VMo2S4 (No. 2), tungsten-on-molybdenum substitution, 1/8 substitution | r2SCAN meta-GGA | total spin moment m_s of the cell 0.005 μB
ordered Mg0.5Zn0.5S0.875Se0.125 (No. 6), neutral missing zinc atom (site 3 of 4), 32 atoms/cell | r²SCAN+D4 | total spin moment m_s of the cell 2 μB | largest on-site spin moment 0.356 μB
ordered Sc0.375In0.25Al0.375N (No. 156), neutral missing indium atom (site 2 of 2), 48 atoms/cell | DFT-LDA | total spin moment m_s of the cell 2.998 μB | largest on-site spin moment 0.925 μB
Rb5CuSb2 (No. 166), europium-on-rubidium substitution (next to 8 Rb and 6 Sb), 1/20 substitution | HSE06 hybrid DFT | total spin moment m_s of the cell 8 μB | largest on-site spin moment 7.095 μB
ordered RbCd0.5Zn0.5F3 (No. 225), indium-on-cadmium substitution, 1/4 substitution | r2SCAN meta-GGA | total spin moment m_s of the cell 0.925 μB | largest on-site spin moment 0.393 μB
HfO2 (P42/nmc), V substituting for Hf, 25% V | rSCAN | total spin moment m_s of the cell 1 μB | largest on-site spin moment 0.938 μB
murdochite-type Mg6MnO8, sodium-on-magnesium substitution, doped with 16.7% sodium | r²SCAN+SOC | total spin moment m_s of the cell 2 μB | largest on-site spin moment 2.288 μB | largest orbital moment magnitude on any atom 0.007 μB
LiNbO3-type magnesium titanium trioxide, iridium-on-titanium substitution, doped with 12.5% iridium | PBEsol0 | total spin moment m_s of the cell 1 μB | largest on-site spin moment 0.706 μB
BiNiF6 (No. 148), manganese-on-nickel substitution, 1/4 substitution | DFT (PBEsol) (remark: doubtful) | total spin moment m_s of the cell 7.017 μB
Mg2SiO4 (dimagnesium silicate) (No. 36), antimony-on-silicon substitution, 1/6 substitution | SCAN | total spin moment m_s of the cell 1 μB | largest on-site spin moment 0.245 μB
BaTiAs2O8 (No. 147), neutral titanium-on-arsenic antisite defect, 36 atoms/cell | DFT (PBEsol) (remark: doubtful: the cell isn't fully relaxed) | total spin moment m_s of the cell 1 μB | largest on-site spin moment 0.138 μB
La2NiZnO6 (C2/m), neutral H interstitial, 40-atom cell | MS1 | total spin moment m_s of the cell 0.999 μB | largest on-site spin moment 0.830 μB